DFT results

[r²SCAN] monoclinic GaSc2ZnCuO6 (space group C2/m, No. 12): volume per atom = 11.8 Å^3/atom
[r²SCAN] trigonal Cu3Pt5Li (space group P-31m, No. 162): computed electronic band gap = 0.00 eV
[r²SCAN] Ce2ThO6 (space group Immm), (013) surface: surface energy γ = 0.89 J/m^2
[r²SCAN+U] AuGe7V16O48 (space group P1): heat of formation = -2.16 eV/atom
[r²SCAN] cubic Ru3TaC (space group Pm-3m, No. 221): heat of formation = -0.08 eV/atom
[r²SCAN] Cu6PtO8 (space group Pmmm) (remark: the magnetic order is undecided): maximum local magnetic moment = 0.53 μB, magnetization = 0.00 T, absolute DOS spin polarization at EF = 0.00 %, FM stabilisation energy against the most favourable competing order = -29 meV per magnetic atom
[a learned potential, on slabs that it relaxed and DFT didn't] monoclinic CuLiO2 (space group P2_1/c, No. 14): area-weighted surface energy of the Wulff shape (MLIP-relaxed slabs, no DFT relaxation) = 0.97 J/m^2, area fraction of the dominant facet family in the Wulff shape (MLIP-relaxed slabs, no DFT relaxation) = 34 %, flatness of the equilibrium crystal shape from slabs relaxed with a machine-learning potential rather than DFT = 2.27, elongation of the equilibrium crystal shape from slabs relaxed with a machine-learned potential rather than DFT = 1.16, Wulff shape sphericity (MLIP-relaxed slabs, no DFT relaxation) = 0.81
[r²SCAN] tetragonal Sn5Pt3 (space group I4/m, No. 87): crystallographic density Dx = 11.16 g/cm^3, ΔE vs. competing phases = 170 meV per atom, cohesive energy = 4.48 eV/atom, density of states at the Fermi level = 0.45 per eV per atom
[r²SCAN+rVV10] triclinic Ac5Sb4F3 (space group P-1, No. 2): computed electronic band gap = 0.29 eV
[HSEsol] rhombohedral Ba4SrH4(CN2)3 (space group R-3m, No. 166): total magnetic moment per atom = 0.00 μB/atom
[r²SCAN+U] tetragonal CoGe2O6 (space group P4_2/mnm, No. 136): crystallographic density Dx = 6.09 g/cm^3, ΔE vs. competing phases = 63 meV per atom
[r²SCAN+U] monoclinic PdCu16La15O48 (space group Cm, No. 8): heat of formation = -2.13 eV/atom
[r²SCAN] orthorhombic Al6KCsO4N4 (space group C222, No. 21), (010) surface: surface energy γ = 0.20 J/m^2
[r²SCAN+rVV10] monoclinic AlCa3NaAs2Se2 (space group C2/c, No. 15), (001) surface: surface energy γ = 0.54 J/m^2
[r²SCAN] monoclinic Pt3Ta (space group P2_1/m, No. 11): shear modulus = 111 GPa, tensile modulus = 294 GPa
[r²SCAN+rVV10] orthorhombic Zn8MgCuS9Cl (space group Pmc2_1, No. 26): volume per atom = 19.7 Å^3/atom
[HSE] LaYCuPO2 (space group P63mc): computed minimum direct energy gap = 1.08 eV, computed SOC-corrected band gap = 1.07 eV
[HSE06, as a correction to r²SCAN+rVV10] triclinic Li2Cs3GeAsP2 (space group P-1, No. 2), (001) surface, against: water: IP_HSE06 = 1.62 eV, depth of the HSE06 conduction band minimum below the vacuum level = -0.12 eV
[G0W0 with spin-orbit coupling] tetragonal Hg3Na16Te8 (space group I4/mmm, No. 139): computed electronic band gap = 1.81 eV
[r²SCAN] BaCu2Se2 (space group Pnma): total magnetic moment per atom = 0.00 μB/atom
[r²SCAN+rVV10] NaMg2GaTe4 (space group I-42m), (102) surface (remark: perhaps lowered by a distortion): surface energy γ = 0.41 J/m^2
[r²SCAN] cubic GaHgSr2 (space group Fm-3m, No. 225), (110) surface: adsorption energy of intact NH3 (r²SCAN) = -0.70 eV
[r²SCAN] orthorhombic Ca15EuO32 (space group Amm2, No. 38): crystallographic density Dx = 3.62 g/cm^3, ΔE vs. competing phases = 115 meV per atom, cohesive energy = 4.67 eV/atom
[r²SCAN] Y2NiSn6 (space group Cmmm), (151) surface, no spin: surface energy γ = 0.89 J/m^2
[r²SCAN] monoclinic W2Y4CaO12 (space group C2/m, No. 12): volume per atom = 13.4 Å^3/atom
[r²SCAN] tetragonal Ta4Cu2NaO12 (space group P-4m2, No. 115): bulk modulus B0 = 193 GPa
[r²SCAN] TiGeO4 (space group I-4m2): bulk modulus B0 = 204 GPa
[r²SCAN+rVV10] monoclinic La10C2O3N5 (space group C2/m, No. 12), (102) surface: surface energy γ = 0.87 J/m^2
[derived from HSE06, and from the study of a defect (r²SCAN, against HSE06's band edges, with one trapped carrier's self-interaction removed), and from the study of a defect (r²SCAN, against HSE06's band edges)] rhombohedral MoLa6O12 (space group R-3, No. 148), H interstitial: H⁺ formation energy at the hydrogen donor level = 0.58 eV
[r²SCAN] tetragonal HgNbTa (space group P4/nmm, No. 129): heat of formation = 0.16 eV/atom
[r²SCAN+rVV10] tetragonal In2CuKS4 (space group I-42m, No. 121): total magnetic moment per atom = 0.00 μB/atom
[r²SCAN] hexagonal Re5WSc3 (space group P6_3/mcm, No. 193), (11-21) surface: surface energy γ = 2.87 J/m^2